First-principles data

1. Na6CdI8 [Fm-3m]: DFT-LDA mean electron mass 0.39 electron masses
2. Cd3Hg2ZnTe6 [P3m1]: r2SCAN meta-GGA mean electron mass 0.05 electron masses
3. cubic ZrO2 [Fm-3m]: DFT (PBEsol) mean electron mass 0.76 electron masses
4. AlB3P4 [P-6m2]: r2SCAN meta-GGA mean electron mass 0.31 electron masses
5. RbH8InN4 [P4/n]: PW91 mean electron mass 0.42 electron masses
6. Mg3InAlO6 [R3m]: DFT (PBEsol) mean electron mass 0.33 electron masses
7. BaSc2HfO6 [R32]: vdW-DF-C09 mean electron mass 0.48 electron masses
8. YScGaN3 [I4mm]: DFT (PBEsol) mean electron mass 0.26 electron masses